Calculated properties

At the HSE06 hybrid DFT level, ordered Mg0.2Cd0.8S0.6Te0.4 (R3m, #160) (+3% axial strain along [0001] at fixed cross-section) shows an average nearest-neighbor distance ⟨d_NN⟩ of 2.643 angstrom, a minimum first-shell coordination distance d_min of S of 2.575 angstrom and a longest S bond length in the first coordination shell of 2.630 angstrom.
At the r2SCAN meta-GGA level, LaIrCoSi2 (I-4m2, #119) shows a density of states within about 0.2 eV of the Fermi energy of 0.404 states/eV per atom.
At the MACE-MPA-0 (machine-learned potential) level, ordered HfMo0.5W0.5O5 (Pm, #6) (ε_biax = +1% in the (001) plane) shows an energy difference ΔE with respect to the unstrained lattice of 2.564 meV atom⁻¹ and an average in-plane stress (tensile positive) of 2.973 GPa.
According to BLYP, Au3AgIn3Sb2 (C2221, #20) has a density of states within about 0.4 eV of the Fermi energy of 0.355 states/eV per atom.
At the PET-OMat-S (machine-learned potential) level, Nb3W2 (C2/m, #12) shows a modulus of rigidity (Hill average) of 45.87 GPa, a VRH Young's modulus of 128.4 GPa, a polycrystalline Poisson's ratio ν (Hill average) of 0.400, a longitudinal sound velocity v_l (polycrystalline) of 4.710 km s⁻¹, a transverse sound velocity v_t of the polycrystalline aggregate of 1.924 km s⁻¹ and a Debye characteristic temperature from elastic data of 250.6 K.
At the SG4 level, HgZn2Te3 (Imm2, #44) shows a volume per atom of 29.9 A^3/atom.
At the DFT (PBEsol) level, In3AlP2Sb2 (P3m1) shows a volume per atom of 28.4 A^3/atom.
At the PET-OMat-S (machine-learned potential) level, Mg3NbAu4 (P4/mmm, #123) (ε_biax = -1% in the (001) plane) shows an energy difference ΔE with respect to the unstrained lattice of 0.430 meV atom⁻¹ and an average in-plane stress (tensile positive) of -0.381 GPa.
At the MACE-MPA-0 (machine-learned potential) level, Sr2IrGe (R3m) (remark: without LO-TO splitting) shows a highest optical phonon frequency at Γ of 172 1/cm.
According to GW (G0W0@r2SCAN), a sheet of Pb2SeTe has a spectral absorptance of the suspended film at a wavelength of 589 nm of 7.133 % and a spectral absorptance of the suspended film at a wavelength of 193 nm of 5.763 %.
According to PET-OMat-S+D3(BJ) (machine-learned potential), C14H14N4O6 (P-1) (remark: without LO-TO splitting) has a highest optical phonon frequency at Γ of 3368 1/cm.
According to DFT (PBEsol), FePtAuCu (I-4m2, #119) has a net magnetization of 0.88 μB/atom.
At the r2SCAN+D3(BJ) level, VPt2SSe5 (Cm, #8) (remark: doubtful: it includes the strain energy of another functional's geometry) shows an E_form of -0.55 eV atom⁻¹.
According to PET-OMat-S (machine-learned potential), FeCuNi3 (Imm2) has a volume per atom of 11.1 A^3/atom.
According to DFT (PBEsol), MgCuZn2O4 (I-42m, #121) (4 GPa) has a volume per atom of 11.4 A^3/atom.
At the DD-r2SCANH level, Pb2ScO3F (P4/nmm, #129) shows a calculated E_g (direct) of 3.563 eV.